{"compound": "MgTe (magnesium telluride)", "space_group": "R-3m, rhombohedral", "system": "two-dimensional (2D) nanosheet, 1 monolayer", "method": "DFT (LDA)", "heat of formation [eV per atom]": -0.74}
{"compound": "Ti2V2C3N", "space_group": "R-3m, rhombohedral", "method": "hybrid DFT (HSE06)", "remark": "doubtful: it includes the strain energy of another functional's geometry", "heat of formation [eV per atom]": -1.02}